Computed values

Crystal & Symmetry & System & Functional & Remark & Result \\
\hline
Ta3Ti2V2C7 & R-3m & - & PBEsol+DMFT & - & maximum long-time d-shell magnetic moment in the paramagnetic phase 0.149 μB; largest instantaneous d-shell magnetic moment 1.754 μB \\
Ru6Pt & R-3m & (11-20) surface, 5.4 Å film & r²SCAN+SOC & doubtful: it includes the strain energy of another functional's geometry & γ$_{surf}$ 2.8 J/m² \\
trigonal ThNiAl & P31m & Ge-on-Al substitution, 1 in 9 & r²SCAN-L & - & density of states within about 0.4 eV of the Fermi energy 0.588 states/eV per atom \\
monoclinic Pt$_5$Ag$_6$ & C2/m & (001) surface plane, 13.3 Å film & r2SCAN & - & γ$_{surf}$ 1.3 J/m² \\
orthorhombic Cd$_4$Hg$_2$S$_5$Te & C222 & neutral S vacancy (site 1 of 3), 24-atom cell, from the pure elements & HSE06 & doubtful: it includes the strain energy of another functional's geometry & ΔE$_f$ 1.9 eV \\
tetragonal Ta$_8$Al & I4/mmm & neutral Ta vacancy (next to 2 Al and 12 Ta), 27-atom cell, Al-rich & r²SCAN+SOC & doubtful: it includes the strain energy of another functional's geometry & ΔE$_f$ 2.8 eV \\
trigonal K$_2$CuCoH$_6$ & P$\bar{3}$m1 & (11$\bar{2}$0) surface plane, 11.1 Å film & LDA & doubtful: it includes the strain energy of another functional's geometry & γ$_{surf}$ 0.4 J/m² \\
tetragonal Ti$_5$Se$_4$ & I4/m & Mg-on-Ti substitution (12-fold site), 1 in 15 & r²SCAN-L & doubtful: it includes the strain energy of another functional's geometry & substitution energy E$_{sub}$ 1.2 eV \\